Compound & Case & Functional & Ground-state q$_{Bader}$(O) [e] \\
\hline
OH-terminated m-HfO$_2$(001) (7.6 bridging OH nm⁻²) & O atom (bonded to N, and to Hf of the surface) of intact adsorbed N2O, adsorbed at a surface density of 0.95 × 10¹⁴ per cm² & r2SCAN on r2SCAN+rVV10 geometries & -0.41 \\